Compound & Space group & Case & Functional & Computed band-gap energy [eV] \\
\hline
cubic Cr₃Co & Pm3̄n, No. 223 & -1.6% [001] uniaxial strain & HSE06 & 0.00 \\